Computed values

slab model of the orthorhombic Pbcn ZrO2 (100) surface (free-standing, 2 cation layers), clean slab, indexed to a 5.0 × 5.6 × 5.2 Å bulk cell / r²SCAN+rVV10 (remark: not checked against measurements) / energy of the crystal that it was cut from relative to the bulk monoclinic (P21/c) phase: 142.5 meV per cation
a free-standing (112) film of 5 cation layers cut from tetragonal (P42/nmc) Hf0.5Zr0.5O2, indexed on a 3.6 × 3.6 × 5.2 Å cell, Hf and Zr in alternate planes, bare / HSE06 on r²SCAN+rVV10 geometries (remark: not checked against measurements) / energy of the crystal that it was cut from relative to the bulk monoclinic (P21/c) phase: 124.8 meV per cation
a free-standing (111) film of 5 cation layers cut from polar orthorhombic (Pca21) HfO2, polar axis c, with 1 × (O²⁻ added on the positive face and O²⁻ taken off on the negative face) per 45 Å² cell / one-shot HSE06 on r²SCAN+rVV10 orbitals and geometries (remark: not checked against measurements) / energy of the crystal that it was cut from relative to the bulk monoclinic (P21/c) phase: 71.9 meV per cation / change in ionisation energy from the bare film (from the bulk band edge, mean of both faces): -0.96 eV